First-principles data

Q: What does DFT-PBEsol give for W2Co3Ag3 in Amm2 (at p = 2.5 GPa)?
A: The calculated band gap is 0.00 eV.

Task: estimate the MS-B86bl result for C3H5AuClN in P2_1/m.
Answer: effective mass of electrons 2.39 m₀

Q: What does DFT-r2SCAN give for Sr6AsP2At3 in C2/m (under uniaxial strain of -1% in the [100] direction)?
A: The elastic strain energy is 0.628 meV per atom and the axial stress under uniaxial loading (tensile positive) is -0.518 GPa.

Task: estimate the DFT-r2SCAN result for Sc5Ga4 in C2/m (in the Sc5Pb4 lattice).
Answer: near-Fermi-level density of states (DOS, window half-width ≈ 0.2 eV) 0.910 states/eV per atom

Task: estimate the TASK result for C10H12N4O5Te in P1.
Answer: mh* (harmonic average over directions) 5.012 m₀

Q: What does optB86b-vdW give for Ir2CoAl2 in I4/mmm?
A: The net magnetization is 0.44 Bohr magnetons per atom.

Q: What does DFT-PBEsol give for ZrFeCoGa in F-43m?
A: The lowest zone-center optical phonon frequency (negative if imaginary) is 208.4 cm-1.

Q: What does DFT-PBEsol give for MgBi2O6 in P-42_1m?
A: The ΔHf is -1.25 eV per atom.

Q: What does DFT-PBEsol give for Ti3Rh6Fe2Ir in C2/m?
A: The net magnetization is 0.38 Bohr magnetons per atom.

Task: estimate the evGW@r2SCAN result for K3AlF6 in Fm-3m (under biaxial strain of +2% in the (001) plane, other dimensions fixed).
Answer: calculated lowest direct band-gap energy E_dir 11.65 eV

Task: estimate the MACE-MPA-0 (machine-learned potential) result for Mn3Pd in Imm2.
Answer: arithmetic mean of the Voigt and Reuss shear moduli 48.91 GPa, E_VRH 124.4 GPa, VRH Poisson's ratio 0.272, polycrystalline longitudinal sound velocity 4.348 km/s, polycrystalline shear wave velocity 2.433 km/s and ΘD (elastic) 337.6 K

Task: estimate the DFT-PBEsol result for GaAl3BAs5 in R3m (ordering with R3m symmetry, 7% of pairs unlike).
Answer: relative energy vs. the R3m ordering with 14% heteroatomic pairs 4.699 meV per atom

Q: What does DFT-r2SCAN give for NaYIn2I6 in R3 (remark: doubtful)?
A: The mh* (harmonic average over directions) is 1.878 m₀.

Q: What does DFT-r2SCAN give for Zr12AlGaO2 in R-3 (+1.5% biaxial strain in the (0001) plane)?
A: The near-Fermi-level density of states (DOS, window half-width ≈ 0.4 eV) is 0.804 states/eV per atom, the elastic strain energy is 5.385 meV per atom and the average of the two in-plane principal stresses (tension taken as positive) is 3.004 GPa.

Task: estimate the MACE-MPA-0 (machine-learned potential) result for Fe2Al3 in I4/mmm (remark: without LO-TO splitting).
Answer: highest-frequency Γ mode without LO–TO splitting 365 cm-1

Q: What does DFT-HSE06 give for Zr3Si5C8 in P3m1?
A: The calculated lowest direct band-gap energy E_dir is 1.445 eV.